Computed values

compound & symmetry & case & method & remark & result & measured \\
\hline
NaP & P4/mmm & - & GGA-PBEsol & - & softest optical mode frequency at q = 0 (negative if unstable) 177.9 cm-1 & - \\
wurtzite MgTe & - & -1.5% biaxial strain in the (10-10) plane & GW (G₀W₀@PBEsol) & - & calculated bandgap 3.50 eV & unstrained MgTe (β, wurtzite, P63mc): band gap 3.49 eV (direct) \\
AlTi & C2/m & - & GGA-PBE & - & D(E) averaged from about 0.2 eV below to about 0.2 eV above E$_{F}$ 0.679 states/eV per atom & - \\
PbAlZr$_{4}$ & P$\bar{6}$m2 & - & GGA-PBE & - & V/N 22.2 A^3/atom & - \\
TlScGe & F$\bar{4}$3m & - & GGA-PBE & doubtful: the cell is unstable against strain in DFT & elastic constant C$_{11}$ 14.85 GPa; elastic constant C$_{12}$ 62.50 GPa; elastic constant C$_{44}$ -26.80 GPa & - \\
Sc3AlN4 & P-6m2 & - & PET-OMAD-S (machine-learned potential) & - & V/N 12.4 A^3/atom & - \\
MoTaO$_{4}$ & - & two-dimensional (2D) nanosheet, -1.5% biaxial strain in its plane & GGA-PBEsol & - & ⟨d$_{NN}$⟩ 2.023 Å; vertical height h between the lowest and highest atoms 2.407 Å; shortest O–neighbor distance in the first coordination shell 2.021 Å; distance from O to its farthest first-shell neighbor 2.052 Å & - \\
PtK$_{2}$C$_{2}$ & P$\bar{3}$m1 & - & r²SCAN & doubtful & directionally averaged hole effective mass (harmonic mean) 0.477 m_e & - \\
LiNbO3-type TiZnO$_{3}$ & R3c & - & mBJ & - & calculated bandgap 3.51 eV & TiZnO3 (R-3): band gap 3.06 eV \\
Mg$_{6}$S$_{4}$TeSe & P3 & - & GGA-PBE & - & conduction-band effective mass 0.24 m_e & - \\
MoZr$_{2}$CN$_{2}$ & P3m1 & - & PET-MAD-S 1.6 (machine-learned potential) & - & polycrystalline shear modulus in the Voigt-Reuss-Hill approximation 121.1 GPa; Young's modulus (Voigt–Reuss–Hill average) 312.0 GPa; elastic constant C$_{11}$ 409.7 GPa; elastic constant C$_{12}$ 175.9 GPa; elastic constant C$_{13}$ 161.4 GPa; elastic constant C$_{33}$ 392.1 GPa & - \\
rock salt KBr & Fm$\bar{3}$m & - & optB88-vdW & - & conduction-band effective mass 0.38 m_e & electron mass 0.7 m_e (polaron mass, cyclotron resonance) \\